Simulation summary

When NdIBr2 in C2/m, monoclinic is calculated with r2SCAN+rVV10 shifted to the HSE06 gap (remark: 4f levels left out), the onset of direct absorption at 1 per μm is 4.28 eV, the calculated onset above band gap is 0.32 eV, the onset of direct absorption at 10 per μm is 4.43 eV, the direct absorption at 589 nm is 0.00 per μm and the efficiency of an ideal solar cell 0.5 μm thick by direct absorption is 0.0 %.
When HfMnZn17 in R3m, rhombohedral is calculated with r²SCAN, the magnetic moment is 0.2 μB per atom.
We ran r²SCAN on Pr3Tl in Pm-3m, cubic and found that its net moment without 4f moments is 1.11 μB per formula unit, its magnetisation without 4f moments is 0.10 T and its spin polarisation at Fermi level percent without 4f moments is 1.
When Co3S8 in R-3, rhombohedral is calculated with r²SCAN, the log moment slope with log volume is 2.83 and the hydrostatic bulk modulus is 100 GPa.
When Sr3Fe2WO9 in C2/m is calculated with r2SCAN+U, the electrons per atom (filled shells, Fe 3d) is 5.7, the band centre from the valence band top (filled shells, Fe 3d) is -5.55 eV, the electrons per atom (filled shells, W 5d) is 3.0, the band centre from the valence band top (filled shells, W 5d) is -5.11 eV, the electrons per atom (filled shells, O 2p) is 5.1 and the band centre from the valence band top (filled shells, O 2p) is -2.77 eV.
When Pd3RhTe6 in R3 is calculated with r²SCAN, the reflectance (450 nm) is 59 %, the reflectance (550 nm) is 59 %, the reflectance (633 nm) is 56 % and the reflectance (650 nm) is 56 %.
We ran r2SCAN+rVV10 on TlCuGa2Br8 in P-3, trigonal and found that its electron mass (in the ab plane) is 0.41 m_e and its electron mass (along c) is 0.43 m_e.
When La3Pd2In3 in C2/m, monoclinic is calculated with r²SCAN, the resistivity times mean free path along worst axis is 39.1 ×10⁻¹⁶ Ω m².
When AgCo(SO4)2 in P-1, triclinic is calculated with r2SCAN+U shifted to the HSE06 gap, the calculated onset above band gap is 0.01 eV, the onset of direct absorption at 10 per μm is 2.45 eV, the direct absorption at 589 nm is 0.00 per μm and the efficiency of an ideal solar cell 0.5 μm thick by direct absorption is 19.6 %.
We ran r2SCAN+U on Li7Mn5O12 in P-1, triclinic and found that its energy above hull is 23 meV/atom and its density is 4.10 g/cm³.
When SrFe(PO4)2 in P-1, triclinic is calculated with r2SCAN+U, the shear modulus is 27.2 GPa, the Young's modulus is 69.2 GPa, the Poisson ratio is 0.27, the density is 3.54 g/cm³, the hydrostatic bulk modulus is 45.6 GPa and the universal anisotropy index is 1.4.
When Ta2Ni3Ir3 in Pmmm, orthorhombic is calculated with r²SCAN, the mean interband ε2 from 800 to 2500 nm is 39.
We ran r²SCAN on Pr8B7Cl7 in P-1, triclinic and found that its electrons per atom (filled shells, Pr 5d) is 2.0, its band centre from the Fermi level (filled shells, Pr 5d) is -2.77 eV, its electrons per atom (filled shells, B 2p) is 2.4, its band centre from the Fermi level (filled shells, B 2p) is -3.42 eV, its electrons per atom (filled shells, Cl 3p) is 5.4 and its band centre from the Fermi level (filled shells, Cl 3p) is -6.02 eV.
We ran r2SCAN+rVV10 on CaBi2Cu2O4Se2 in I4/mmm, tetragonal and found that its interband ε2 (3 eV) is 1.0 and its interband ε2 (5 eV) is 5.9.
When La2RhIrGe4 in Amm2 is calculated with r²SCAN, the plasma frequency is 4.53 eV, the rms Fermi velocity is 6.12 ×10⁵ m/s, the resistivity times mean free path is 15.3 ×10⁻¹⁶ Ω m², the lowest plasma frequency is 2.29 eV, the highest plasma frequency is 5.63 eV and the resistivity times mean free path along best axis is 10.1 ×10⁻¹⁶ Ω m².
When C3H4KN3OS3 in P-1 is calculated with r2SCAN+rVV10, the mean Bader charge (K) is 0.87 e, the mean Bader charge (C) is 0.75 e, the mean Bader charge (O) is -1.24 e, the mean Bader charge (N) is -1.31 e, the mean Bader charge (H) is 0.55 e and the mean Bader charge (S) is -0.04 e.